Computed values

Task: estimate the LDA result for Ba2Sr2SiGe in No. 115 (remark: doubtful: it includes the strain energy of another functional's geometry).
Answer: energy relative to the composition-weighted average of BaSrSi and BaSrGe in their F-43m forms -0.057 meV/atom